monoclinic C16H20O2P2 in P21/c by r2SCAN+rVV10 -> energy offset between the first and second valence bands 0.00 eV
Cs3(B12H12)At in R-3m by DFT (r2SCAN) -> energy offset between the first and second valence bands 0.00 eV
tetragonal BiCaCs in P4/nmm by r2SCAN+rVV10 -> energy offset between the first and second valence bands 0.00 eV
sodium sulfate-V by DFT (r2SCAN) -> energy offset between the first and second valence bands 0.09 eV
monoclinic GaFr3O3 in C2/m by r2SCAN+rVV10 -> energy offset between the first and second valence bands 0.00 eV
ScAsSe in Pnma by DFT (r2SCAN) -> energy offset between the first and second valence bands 0.00 eV
hexagonal tungsten diselenide in P-6m2 by r2SCAN+rVV10 -> energy offset between the first and second valence bands 0.12 eV
rhombohedral Y2SiCl2 in R-3m by r2SCAN+rVV10 -> energy offset between the first and second valence bands 0.00 eV
NaBaYWO6 in F-43m by DFT (r2SCAN) -> energy offset between the first and second valence bands 0.00 eV
rhombohedral BaKOF in R3m by DFT (r2SCAN) -> energy offset between the first and second valence bands 0.13 eV
SnI4 in P-43m by r2SCAN+rVV10 -> energy offset between the first and second valence bands 0.00 eV
LaCoN3 in P-1 by DFT (r2SCAN) -> energy offset between the first and second valence bands 0.32 eV
triclinic C20H28Br2N8 in P-1 by r2SCAN+rVV10 -> energy offset between the first and second valence bands 0.73 eV
C8H16N6O6S2 in P-1 by r2SCAN+rVV10 -> energy offset between the first and second valence bands 0.01 eV
triclinic CrSr2N3 in P-1 by DFT (r2SCAN) -> energy offset between the first and second valence bands 1.09 eV
monoclinic Ga2MgGeO6 in C2/c by DFT (r2SCAN) -> energy offset between the first and second valence bands 0.06 eV
orthorhombic TiLiCsO3 in Cmcm by DFT (r2SCAN) -> energy offset between the first and second valence bands 0.01 eV
RhS2 in Pnma by DFT (r2SCAN) -> energy offset between the first and second valence bands 0.00 eV
tetragonal ZrTl2Br5F in I4mm by r2SCAN+rVV10 -> energy offset between the first and second valence bands 0.00 eV
orthorhombic Li5BS4 in Pmmn by DFT (r2SCAN) -> energy offset between the first and second valence bands 0.00 eV
monoclinic C7H13BF3N in P21/m by r2SCAN+rVV10 -> energy offset between the first and second valence bands 0.00 eV
rhombohedral Mg2PSe in R3m by DFT (r2SCAN) -> energy offset between the first and second valence bands 0.00 eV
Dy3CuSiSe7 in P63 by DFT (r2SCAN) -> energy offset between the first and second valence bands 0.00 eV
tetragonal Cr2AcNaO8 in I-4m2 by DFT (r2SCAN) -> energy offset between the first and second valence bands 0.00 eV
orthorhombic benzene (C6H6) by r2SCAN+rVV10 -> energy offset between the first and second valence bands 0.00 eV
orthorhombic In2SrSe4 in Cccm by r2SCAN+rVV10 -> energy offset between the first and second valence bands 0.00 eV
Ba4BiTe2Br in I4/mmm by r2SCAN+rVV10 -> energy offset between the first and second valence bands 0.00 eV
triclinic C13H12N2O in P-1 by r2SCAN+rVV10 -> energy offset between the first and second valence bands 0.01 eV
Zr2Ni2InBi in I-42d by DFT (r2SCAN) -> energy offset between the first and second valence bands 0.00 eV
orthorhombic CuLuPbSe3 in Cmcm by DFT (r2SCAN) -> energy offset between the first and second valence bands 0.05 eV
RbBaCoH6 in F-43m by DFT (r2SCAN) -> energy offset between the first and second valence bands 0.00 eV
triclinic C8H14S4 in P-1 by r2SCAN+rVV10 -> energy offset between the first and second valence bands 0.00 eV